DFT results

crystal; symmetry; method; formation energy per atom [eV per atom]
Ca6Al2O; C2/m; r2SCAN; -0.81
SrV6O11; P2_1/m; r²SCAN+U; -2.64